According to DFT-r2SCAN, RbHgScF6 (space group P312) (-1.2% uniaxial strain along [11-20]) has a frequency of the lowest Γ-point optical mode (negative values denote imaginary frequencies) of 39.95 cm-1, an average electronic part of the relative permittivity of 2.140 and a static refractive index n(0) averaged over directions of 1.463. At the DFT-r2SCAN level, CdZn7S6Se2 (space group P3m1) shows a frequency of the lowest Γ-point optical mode (negative values denote imaginary frequencies) of 27.48 cm-1, a lattice thermal conductivity at 300 K, averaged over x, y and z of 10.45 W/(m·K), a lattice contribution to the thermal conductivity normal to the c axis at 300 K of 11.62 W/(m·K), a lattice thermal conductivity parallel to c (300 K) of 8.097 W/(m·K) and a mean κ_lat of the monoisotopic crystal at T = 300 K of 10.93 W/(m·K). According to DFT-r2SCAN, Mg2Zn2S3Te (space group P3m1) (pressurized to 4 GPa) has a frequency of the lowest Γ-point optical mode (negative values denote imaginary frequencies) of 33.63 cm-1. According to DFT-r2SCAN, MgHg3STe3 (space group Amm2) has a frequency of the lowest Γ-point optical mode (negative values denote imaginary frequencies) of 15.18 cm-1. At the DFT-HSE06 level, Y2GaAl (space group Fm-3m) shows a frequency of the lowest Γ-point optical mode (negative values denote imaginary frequencies) of 150.7 cm-1. According to DFT-r2SCAN, BaMn2PAs (space group I4mm) (remark: doubtful) has a frequency of the lowest Γ-point optical mode (negative values denote imaginary frequencies) of 93.04 cm-1. At the DFT-PBEsol level, WAl (space group P4/mmm) (on the lattice of TiAl) shows a frequency of the lowest Γ-point optical mode (negative values denote imaginary frequencies) of 200.4 cm-1. At the PET-OMat-S (machine-learned potential) level, In6P3AsSb2 (space group P3m1) shows a frequency of the lowest Γ-point optical mode (negative values denote imaginary frequencies) of 23.46 cm-1. At the DFT-r2SCAN level, FrBrCl (space group C2/m) (pressurized to 3 GPa) shows a frequency of the lowest Γ-point optical mode (negative values denote imaginary frequencies) of 20.43 cm-1, an average electronic part of the relative permittivity of 3.674 and a static refractive index n(0) averaged over directions of 1.917. According to SevenNet-0 (machine-learned potential), Ag2ZnPbO4 (space group I-4) has a frequency of the lowest Γ-point optical mode (negative values denote imaginary frequencies) of 32.37 cm-1. According to Tersoff (force field), SiGe9 (space group I-4m2) (+1.6% [110] uniaxial strain) has a frequency of the lowest Γ-point optical mode (negative values denote imaginary frequencies) of 80.01 cm-1. According to DFT-PBEsol, CsLi5Bi2 (space group P3m1) has a frequency of the lowest Γ-point optical mode (negative values denote imaginary frequencies) of 23.73 cm-1.